First-principles data

We ran HSE06 on r2SCAN geometries on an O atom (bonded to 3 Ga; 3.30 Å from the defect) at an O vacancy (charge +2; the missing O was bonded to 1 In and 2 Ga; nearest metals Ga at 2.2 Å, Ga at 2.4 Å, Ga at 2.8 Å, Ga at 2.8 Å and In at 2.9 Å) in a-In-Ga-O (cation ratio In:Ga = 1:5) (remark: such values missed their lab check; a learned potential made the glass) and found that its ¹⁷O QCC (C_Q) is 4.40 MHz. When an O atom (bonded to 1 In and 3 Zn; 2.74 Å from the defect) at interstitial H (charge -1; as a hydroxyl; nearest metals Zn at 2.3 Å, Zn at 2.3 Å, Zn at 2.5 Å, Zn at 2.5 Å and In at 2.6 Å) in a-In-Zn-O (cation ratio In:Zn = 1:5) is calculated with LAK on r2SCAN geometries (remark: such values missed their lab check; a learned potential made the glass; it may ionize in a larger cell; metals trap two of the electrons, and in HSE06 such forms are almost never as stable as charge +1; the sign means little, as η is near 1), the ¹⁷O QCC (C_Q) is -2.80 MHz. We ran HSE06 on r2SCAN geometries on an O atom (bonded to 1 In and 3 Ga; 3.44 Å from the defect) at interstitial H (charge +1; as a hydroxyl; nearest metals Ga at 2.3 Å, Zn at 2.3 Å, Ga at 2.4 Å, Ga at 2.5 Å and In at 2.8 Å) in amorphous In-Ga-Zn oxide (In:Ga:Zn = 1:4:1) (remark: such values missed their lab check; a learned potential made the glass) and found that its ¹⁷O QCC (C_Q) is 3.77 MHz. We ran LAK on r2SCAN geometries on an O atom (bonded to 2 In and 2 Zn; 3.39 Å from the defect) at an O vacancy (charge 0; the missing O was bonded to 2 In and 2 Zn; nearest metals Zn at 1.7 Å, In at 2.1 Å, In at 2.1 Å, Zn at 2.7 Å and Zn at 3.3 Å) in a-In-Zn-O (cation ratio In:Zn = 1:2) (remark: such values missed their lab check; a learned potential made the glass; it may ionize in a larger cell) and found that its ¹⁷O QCC (C_Q) is 2.21 MHz. We ran LAK on r2SCAN geometries on an O atom (neighbours Ga at 1.82 Å (which has 4 O), Ga at 1.86 Å (4 O), Zn at 2.05 Å (4 O); 2.8 Å from the defect) at an O vacancy with one H 3.3 Å away (charge -1; as H on metal; the missing O was bonded to 2 Ga and 1 Zn; the metals nearest to the vacant site are In at 1.5 Å, Ga at 1.8 Å, Zn at 2.1 Å, In at 3.2 Å and Ga at 3.3 Å) in amorphous indium gallium zinc oxide with an atomic ratio of In:Ga:Zn = 1:2:1 (remark: such values missed their lab check; a learned potential made the glass; metals trap two of the electrons, and in HSE06 such forms are almost never as stable as charge +1) and found that its ¹⁷O QCC (C_Q) is 5.70 MHz and its quadrupole asymmetry parameter η is 0.22. We ran HSE06 on r2SCAN geometries on an O atom (bonded to 1 In and 2 Ga; 3.14 Å from the defect) at an O vacancy holding one H (charge -1; as H on metal; the missing O was bonded to 1 In, 2 Ga and 1 Zn; nearest metals Zn at 1.9 Å, Ga at 1.9 Å, In at 2.5 Å, Ga at 2.9 Å and Ga at 3.1 Å) in amorphous InGaZnO4 (remark: such values missed their lab check; a learned potential made the glass; it may ionize in a larger cell; metals trap two of the electrons, and in HSE06 such forms are almost never as stable as charge +1; includes a lasting rearrangement of the glass) and found that its ¹⁷O QCC (C_Q) is 5.96 MHz. When an O atom (bonded to 1 In and 3 Zn at 1.97 to 2.11 Å) in a-In-Zn-O (cation ratio In:Zn = 2:1) (defect-free, melt-quenched sample 4) is calculated with r2SCAN with semicore states (remark: such values missed their lab check; a learned potential made the glass), the ¹⁷O QCC (C_Q) is 2.16 MHz. We ran HSE06 on r2SCAN geometries on an O atom (bonded to 4 In; to 3 In without the defect; 2.45 Å from the defect) at an O vacancy holding one H (charge -1; as H on metal; the missing O was bonded to 3 In; nearest metals In at 1.7 Å, In at 1.9 Å, In at 2.2 Å, In at 3.3 Å and In at 3.7 Å) in amorphous In2O3 (remark: such values missed their lab check; a learned potential made the glass; the structure isn't a minimum in HSE06; it may ionize in a larger cell; metals trap two of the electrons, and in HSE06 such forms are almost never as stable as charge +1) and found that its ¹⁷O QCC (C_Q) is 2.95 MHz. We ran LAK on r2SCAN geometries on an O atom (bonded to 2 In and 1 Zn; to 3 In and 1 Zn without the defect; 3.59 Å from the defect) at interstitial H (charge -1; as a hydroxyl; nearest metals In at 2.5 Å, In at 2.6 Å, In at 2.7 Å, In at 2.7 Å and In at 3.0 Å) in amorphous In-Ga-Zn oxide (In:Ga:Zn = 10:1:1) (remark: such values missed their lab check; a learned potential made the glass; it may ionize in a larger cell; metals trap two of the electrons, and in HSE06 such forms are almost never as stable as charge +1; includes a lasting rearrangement of the glass) and found that its ¹⁷O QCC (C_Q) is 1.67 MHz. We ran LAK on r2SCAN geometries on an O atom (bonded to 3 In and 1 Zn; to 4 In without the defect; 2.92 Å from the defect) at an O vacancy (charge +2; the missing O was bonded to 4 In; nearest metals In at 2.0 Å, In at 2.5 Å, In at 2.9 Å, In at 3.0 Å and Zn at 3.2 Å) in a-In-Zn-O (cation ratio In:Zn = 5:1) (remark: such values missed their lab check; a learned potential made the glass; includes a lasting rearrangement of the glass) and found that its ¹⁷O QCC (C_Q) is -3.30 MHz. When an O atom (neighbours Ga at 1.91 Å (which has 3 O), In at 2.10 Å (5 O), In at 2.20 Å (5 O); 3.1 Å from the defect) at an O vacancy with one H 2.0 Å away (charge -1; as H on metal; the missing O was bonded to 1 In, 1 Ga and 1 Zn; the metals nearest to the vacant site are Zn at 1.6 Å, Ga at 1.7 Å, In at 2.3 Å, Zn at 3.4 Å and In at 3.4 Å) in amorphous indium gallium zinc oxide with an atomic ratio of In:Ga:Zn = 5:1:6 is calculated with DFT-r2SCAN (remark: such values missed their lab check; a learned potential made the glass; it may ionize in a larger cell; metals trap two of the electrons, and in HSE06 such forms are almost never as stable as charge +1), the ¹⁷O QCC (C_Q) is -3.95 MHz and the quadrupole asymmetry parameter η is 0.78. We ran DFT-r2SCAN on an O atom (of a hydroxyl; neighbours Zn at 2.06 Å (which has 4 O), Zn at 2.18 Å (4 O), In at 2.35 Å (6 O); H at 0.969 Å; 0.97 Å from the defect) at an O vacancy holding two H (charge +2; as one H on metal and a hydroxyl; the missing O was bonded to 3 In and 1 Zn; nearest metals In at 2.1 Å, In at 2.3 Å, Zn at 2.3 Å, In at 2.6 Å and Ga at 3.3 Å) in amorphous indium gallium zinc oxide with an atomic ratio of In:Ga:Zn = 4:1:1 (remark: such values missed their lab check; a learned potential made the glass) and found that its ¹⁷O QCC (C_Q) is -6.09 MHz and its quadrupole asymmetry parameter η is 0.04. When an O atom (bonded to 2 In and 1 Ga; 3.22 Å from the defect) at an O vacancy holding two H (charge 0; as two H on metals; the missing O was bonded to 2 In and 1 Zn; nearest metals Zn at 2.0 Å, In at 2.1 Å, Zn at 2.9 Å, In at 3.1 Å and Zn at 3.4 Å) in amorphous indium gallium zinc oxide with an atomic ratio of In:Ga:Zn = 2:1:2 is calculated with LAK on r2SCAN geometries (remark: such values missed their lab check; a learned potential made the glass; includes a lasting rearrangement of the glass), the ¹⁷O QCC (C_Q) is 5.55 MHz. When an O atom (bonded to 2 In and 1 Ga at 1.89 to 2.13 Å) in a-In-Ga-O (cation ratio In:Ga = 1:2) (defect-free, melt-quenched sample 5) is calculated with r2SCAN with semicore states (remark: such values missed their lab check; a learned potential made the glass), the ¹⁷O QCC (C_Q) is 4.27 MHz. When an O atom (bonded to 3 Ga; 2.98 Å from the defect) at interstitial H (charge -1; as a hydroxyl; nearest metals Ga at 2.5 Å, Ga at 2.5 Å, Ga at 2.7 Å, Ga at 3.2 Å and Ga at 3.2 Å) in non-crystalline Ga2O3 is calculated with HSE06 on r2SCAN geometries (remark: such values missed their lab check; a learned potential made the glass; metals trap two of the electrons), the ¹⁷O QCC (C_Q) is 5.58 MHz. When an O atom (bonded to 3 Ga; 3.56 Å from the defect) at interstitial H (charge +1; as a hydroxyl; nearest metals Ga at 2.4 Å, Ga at 2.5 Å, Ga at 2.9 Å, Ga at 3.1 Å and Zn at 3.3 Å) in a-Ga-Zn-O (cation ratio Ga:Zn = 5:1) is calculated with DFT-r2SCAN (remark: such values missed their lab check; a learned potential made the glass), the ¹⁷O QCC (C_Q) is 5.26 MHz and the quadrupole asymmetry parameter η is 0.82. When an O atom (bonded to 2 Ga and 1 Zn; 3.13 Å from the defect) at interstitial H (charge -1; as a hydroxyl; nearest metals Ga at 2.4 Å, Zn at 2.6 Å, In at 2.8 Å, Ga at 3.0 Å and Ga at 3.1 Å) in amorphous indium gallium zinc oxide with an atomic ratio of In:Ga:Zn = 2:3:1 is calculated with HSE06 on r2SCAN geometries (remark: such values missed their lab check; a learned potential made the glass; metals trap two of the electrons, and in HSE06 such forms are almost never as stable as charge +1; includes a lasting rearrangement of the glass), the ¹⁷O QCC (C_Q) is 5.19 MHz. We ran HSE06 on r2SCAN geometries on an O atom (bonded to 4 Zn; 3.73 Å from the defect) at an O vacancy holding two H (charge +2; as one H on metal and a hydroxyl; the missing O was bonded to 1 Ga and 3 Zn; nearest metals Ga at 1.7 Å, Zn at 2.3 Å, Zn at 2.8 Å, Zn at 3.0 Å and Zn at 3.4 Å) in a-Ga-Zn-O (cation ratio Ga:Zn = 1:2) (remark: such values missed their lab check; a learned potential made the glass) and found that its ¹⁷O QCC (C_Q) is 3.95 MHz. When an O atom (bonded to 1 In and 2 Ga; 2.71 Å from the defect) at an O vacancy holding one H (charge +1; as H on metal; the missing O was bonded to 1 In and 2 Ga; nearest metals Ga at 1.7 Å, Ga at 2.1 Å, In at 2.5 Å, Ga at 3.0 Å and Zn at 3.6 Å) in amorphous indium gallium zinc oxide with an atomic ratio of In:Ga:Zn = 3:2:1 is calculated with LAK on r2SCAN geometries (remark: such values missed their lab check; a learned potential made the glass; the sign means little, as η is near 1), the ¹⁷O QCC (C_Q) is -4.13 MHz. When an O atom (bonded to 3 Zn at 1.89 to 1.91 Å) in amorphous indium gallium zinc oxide with an atomic ratio of In:Ga:Zn = 2:1:3 (defect-free, melt-quenched sample 7) is calculated with r2SCAN with semicore states (remark: such values missed their lab check; a learned potential made the glass), the ¹⁷O QCC (C_Q) is 4.45 MHz. When an O atom (bonded to 1 In and 2 Ga; 2.71 Å from the defect) at an O vacancy holding one H (charge +1; as H on metal; the missing O was bonded to 1 In and 2 Ga; nearest metals In at 1.6 Å, Ga at 1.9 Å, Ga at 3.2 Å, In at 3.2 Å and Ga at 3.3 Å) in amorphous In-Ga oxide (In:Ga = 2:1) is calculated with HSE06 on r2SCAN geometries (remark: such values missed their lab check; a learned potential made the glass; includes a lasting rearrangement of the glass), the ¹⁷O QCC (C_Q) is 5.47 MHz. When an O atom (bonded to 4 Zn at 1.95 to 2.09 Å) in amorphous Ga-Zn oxide (Ga:Zn = 1:5) (defect-free, quenched sample 3) is calculated with LAK on r2SCAN geometries (remark: such values missed their lab check; a learned potential made the glass), the ¹⁷O QCC (C_Q) is 2.81 MHz. When an O atom (bonded to 2 Ga and 1 Zn at 1.83 to 2.03 Å) (the lower in coupling of 2 such) in a-Ga-Zn-O (cation ratio Ga:Zn = 1:1) (defect-free, melt-quenched sample 6) is calculated with LAK on r2SCAN geometries (remark: such values missed their lab check; a learned potential made the glass; the sign means little, as η is near 1), the ¹⁷O QCC (C_Q) is 4.29 MHz. When an O atom (bonded to 1 In, 1 Ga and 1 Zn; 2.91 Å from the defect) at an O vacancy (charge +2; the missing O was bonded to 1 Ga and 2 Zn; nearest metals Zn at 2.3 Å, Zn at 2.4 Å, Ga at 2.5 Å, Zn at 2.9 Å and Ga at 3.0 Å) in amorphous indium gallium zinc oxide with an atomic ratio of In:Ga:Zn = 1:3:6 is calculated with HSE06 on r2SCAN geometries (remark: such values missed their lab check; a learned potential made the glass), the ¹⁷O QCC (C_Q) is 5.83 MHz.